Calculated properties

rVV10 gives substitutional P (site 1 of 2) in carbon (space group R-3m) (sublattice concentration 1/64) a substitution energy of 3.40 eV.

r²SCAN predicts that a Br-for-Cl substitution in Cl6 Cs2 Li1 Rh1 (space group P-3m1) (sublattice concentration 1/18) has a substitution energy of 0.36 eV.

WC predicts that Cd substituting for Hg in RhHg2 (space group P4/mmm) (1 in 16) (remark: doubtful: it includes the strain energy of another functional's geometry) has a substitution energy of -0.34 eV.

r²SCAN+SOC predicts that Al substituting for Zn in HgZnSe2 (space group P-4m2) (1 in 8) (remark: doubtful: it includes the strain energy of another functional's geometry) has a substitution energy of 0.26 eV.

HSE gives a Fe-for-Ni substitution in Ni2 Pd1 Sc3 (space group P4/mmm) (sublattice concentration 1/8) a substitution energy of 1.61 eV.

rev-vdW-DF2 gives a Cl-for-S substitution (site 3 of 3) in Pt1 S3 Se1 Zr1 (space group P3m1) (sublattice concentration 1/12) a substitution energy of -0.26 eV.

optPBE-vdW gives a Rh-for-Ag substitution in Ag1 Ti2 (space group I4/mmm) (sublattice concentration 1/9) a substitution energy of -1.15 eV.

r²SCAN predicts that I substituting for Te (site 2 of 3) in HgZn5Se3Te3 (space group Cm) (1 in 9) (remark: doubtful) has a substitution energy of 0.91 eV.